Calculated properties

crystal, space group, functional, result
Au₁₄ZnSn, P4/mmm, DFT (r2SCAN), interband ε2 at 0.5 eV 121; interband ε2 at 0.75 eV 43; interband ε2 at 1 eV 21; interband ε2 at 1.25 eV 12; interband ε2 at 1.5 eV 7.1; interband ε2 at 2 eV 6.6
ScMgRh, I4mm, DFT (r2SCAN), interband ε2 at 3 eV 14; interband ε2 at 5 eV 8.5
Ni₃AuBi₈, R3̄, DFT (r2SCAN), interband ε2 at 3 eV 15; interband ε2 at 5 eV 5.5
LuY₃S₄, C2/m, DFT (r2SCAN), interband ε2 at 0.5 eV 24; interband ε2 at 0.75 eV 6.2; interband ε2 at 1 eV 3.0; interband ε2 at 1.25 eV 2.2; interband ε2 at 1.5 eV 1.7; interband ε2 at 2 eV 1.3
PdInGa, Pnma, DFT (r2SCAN), interband ε2 at 3 eV 12; interband ε2 at 5 eV 7.0
Pt2AuZn8, Immm, DFT (r2SCAN), interband ε2 at 0.5 eV 73; interband ε2 at 0.75 eV 60; interband ε2 at 1 eV 48; interband ε2 at 1.25 eV 32; interband ε2 at 1.5 eV 26; interband ε2 at 2 eV 14
Ti₂SbS, R3m, DFT (r2SCAN), interband ε2 at 3 eV 15; interband ε2 at 5 eV 7.4
Y₆GaAl₅, Cmmm, DFT (r2SCAN), interband ε2 at 0.5 eV 3.4; interband ε2 at 0.75 eV 8.9; interband ε2 at 1 eV 14; interband ε2 at 1.25 eV 30; interband ε2 at 1.5 eV 43; interband ε2 at 2 eV 31